Computed values

With LDA, we obtain for Zn0.67Mg0.33O in the flat-layer P6_3/mmc-type hexagonal structure (planarity imposed), cation sites 12.5% occupied by Ga and 6.25% vacant for charge neutrality (zero stress, one Zn23Mg16Ga6O48 special quasirandom structure (SQS)) (remark: not checked against measurements) a relative energy (wurtzite phase = 0) of 3.2 meV per formula unit.